Simulation summary

DFT-r2SCAN run on Eu5Pt4 in Pnma, orthorhombic finished: average Bader charge of Eu = 1.27 e, average Bader charge of Pt = -1.59 e
r2SCAN+rVV10 run on Ba4GaBi4 in P42/nmc finished: average Bader charge of Ba = 1.28 e, average Bader charge of Ga = 0.02 e, average Bader charge of Bi = -1.28 e